A surface Al atom (bonded to 6 O; 0.7 Å below the adsorbate-free surface's top heavy atom) beside reacted SF4 (split into F3S (on O) and F (on Al)) on bare (0001) surface of α-Al2O3 (0.73 nm⁻² coverage) was studied in r²SCAN ΔSCF on r²SCAN+rVV10 geometries (remark: its lab check passed, but had no case like this; other products may be lower), where its aluminum 2p3/2 core-electron binding energy shift (ΔCEBE) from the same level in the substrate equals -0.17 eV, its Al 2p3/2 CLS in the initial-state approximation, relative to the substrate peak equals -0.30 eV and its Al 2p3/2 core-level shift from the substrate line (final-state part only) equals 0.13 eV.